formula, space group, case, theory, remark, heat of formation [eV atom⁻¹]
LaLuO8Ta2, C2, -, r2SCAN+rVV10, doubtful: it includes the strain energy of another functional's geometry, -3.59
Hf2O6PbSr, P4/mmm, -, DFT (PBEsol), doubtful: it includes the strain energy of another functional's geometry, -2.95
Mn3Co3Si2, P-4m2, -, DFT-LDA, doubtful: it includes the strain energy of another functional's geometry, -0.24
ordered Hf0.5Ti0.5Se2, P21/m, -, DFT-LDA, doubtful: it includes the strain energy of another functional's geometry, -1.13
B2 RuTa, -, -, SevenNet-l3i5 (machine-learned potential), -, -0.31
Co7Mo4Ti2, R3m, -, PW91, doubtful: it includes the strain energy of another functional's geometry, -0.12
Co3Cu5, Im-3m, -, WC, doubtful: it includes the strain energy of another functional's geometry, 0.25
AgCoO4V, Pnma, -, PBE+U, -, -1.63
N3Sc2Y, C2/m, "C2/m configuration, 50% heteroatomic pairs", PET-OMAD-S+D3(BJ) (machine-learned potential), -, -2.10
ordered Zr0.25Ti0.75Si, Cmc21, -, DFT (PBE), -, -0.79
Fe2PtCo, Pmmm, -, DFT-LDA, doubtful, -0.03
MoN3Sc, P4mm, -, optB86b-vdW, doubtful: it includes the strain energy of another functional's geometry, -0.87
GaAlO3, R3c, -, rSCAN, doubtful: it includes the strain energy of another functional's geometry, -2.74
AsF3Fe3O4, R3, -, PBE+U, -, -1.95
Sn2PbSiGe4, Pm, -, DFT (PBEsol), -, 0.15
Pb3SSe2, Immm, -, DFT (PBEsol), -, -0.53